DFT results

Compound & Symmetry & Functional & Hole effective mass at 10 degrees from the crystallographic a direction [mₑ] & m$_{h}$ at 10° to the (001) plane normal [mₑ] \\
\hline
monoclinic Na$_{2}$Co$_{2}$(C$_{2}$O$_{4}$)$_{3}$·2H$_{2}$O & P2$_{1}$/c, No. 14 & r²SCAN+U+rVV10 & 17 & 41 \\